Simulation summary

At the r2SCAN + spin-orbit coupling level, RbIn3Cr2O8(OH)6 (R-3m) shows a spin splitting ΔEVB of 0.00 meV, a k-linear spin-splitting coefficient of the valence band of 0.00 eV Å, a conduction-band spin splitting Δc of 0.00 meV and a conduction-band spin-splitting constant α of 0.00 eV Å.